formula; space group; method; remark; energy relative to the composition-weighted average of AgAuCl₄ and AgAuBr₄ in their C2/c forms [meV atom⁻¹]
Ag₂Au₂Br₃Cl₅; P1; PBEsol+D3; doubtful: it includes the strain energy of another functional's geometry; -1.554